Formula  Symmetry  Case  Method  Remark  Result
hexagonal AuRhSe2  P63/mmc  +2.25% shear deformation between [0001] and [11-20]  HSE06  -  calculated direct gap Eg,dir 1.653 eV; strain energy 0.540 meV/atom; shearing stress (τ) 0.340 GPa
tetragonal In4BP5  I-4m2  -  r2SCAN  -  c13 59.43 GPa; c33 129.8 GPa; c44 36.94 GPa; Poisson's ratio (Voigt–Reuss–Hill average) 0.303; Vickers hardness predicted by an empirical model 5.277 GPa; polycrystalline P-wave velocity 5.184 km/s
NbV5  P-3m1  -1% uniaxial strain along [0001]  r2SCAN  -  mean density of states in a window of roughly ±0.2 eV centred on EF 1.512 states/eV per atom; strain energy 0.221 meV/atom; uniaxial stress (+ tensile, − compressive) -0.916 GPa
triclinic C6H5BrN2  P-1  at 4 GPa  r2SCAN+D3(BJ)  doubtful  mh* (harmonic average over directions) 5.751 m0
cubic MgZrPdCd  F-43m  -  WC  -  mean density of states in a window of roughly ±0.2 eV centred on EF 0.515 states/eV per atom; average electron speed at the Fermi level 4.179 10⁵ m/s
triclinic C8H7ClO2Ru  P-1  -  HSE06+D3(BJ)  doubtful  mh* (harmonic average over directions) 7.915 m0
Zr3S4Te2  P3m1  -  rev-vdW-DF2  -  mean density of states in a window of roughly ±0.2 eV centred on EF 0.280 states/eV per atom
Sr3Tl  P4/mmm  -  r2SCAN  -  density 4.319 g/cm^3; average nearest-neighbor distance 3.668 Å; cell parameter a 4.146 Å; unit cell dimension c 10.45 Å; mean Tl-site bond distance (CN = 8) 3.509 Å
tetragonal ZnSc2GeN4  I-42m  -  PBEsol  -  c33 204.3 GPa; c44 57.24 GPa; Poisson's ratio (Voigt–Reuss–Hill average) 0.358; polycrystalline P-wave velocity 6.900 km/s; aggregate shear-wave velocity VS 3.241 km/s; θD^el 464.6 K
ZrCoSi  Pnma  +3% biaxial strain in the (100) plane  r2SCAN+SOC  -  mean density of states in a window of roughly ±0.4 eV centred on EF 0.703 states/eV per atom
orthorhombic MgCu3  Pmmn  -  PBEsol  -  ΔHf -0.05 eV per atom
orthorhombic InPS3  Immm  -  r2SCAN  -  median ħω of optical transitions 5.199 eV
ZnGaNO  Pca21  -1.5% uniaxial strain along [100]  PET-OMat-S (machine-learned potential)  -  strain energy 1.656 meV/atom; uniaxial stress (+ tensile, − compressive) -2.901 GPa
ZrS  P4/nmm  +3% biaxial strain in the (110) plane, other dimensions held  LDA  -  mean density of states in a window of roughly ±0.2 eV centred on EF 0.759 states/eV per atom; average electron speed at the Fermi level 4.232 10⁵ m/s
orthorhombic PbMgSeTe  Pmn21  -  LMBJ  -  mh* (harmonic average over directions) 0.982 m0
orthorhombic Nb3SiC  Cmcm  -  PET-MAD-S 1.6 (machine-learned potential)  -  lowest optical phonon frequency at Γ (imaginary shown as negative) 131.1 cm-1